Computed values

[DFT-r2SCAN] Ni5O6 (space group C2/m), (131) surface, ending in O over Ni5O4: tensile surface stress averaged over directions = 3.1 N/m
[r²SCAN+rVV10] Ba₄GeSiS₈(010) (space group Pmc2₁, No. 26), outermost layer Ba, subsurface 2 S: tensile surface stress averaged over directions = 0.2 N/m
[r²SCAN+rVV10] stannite-type Cu₂CdSiTe₄(001), outermost layer a half-occupied layer of Cu, subsurface 2 Te: tensile surface stress averaged over directions = 0.1 N/m
[DFT-r2SCAN] paramontroseite VO₂(001), outermost layer O, subsurface O and V: tensile surface stress averaged over directions = -1.6 N/m